Calculated properties

When MnNi₅As (space group No. 123) is calculated with r2SCAN meta-GGA, the worst-axis resistivity scaling figure of merit ρ0 × λ is 13.0 ×10⁻¹⁶ Ω m² and the degree of spin polarization of the current is 55 %.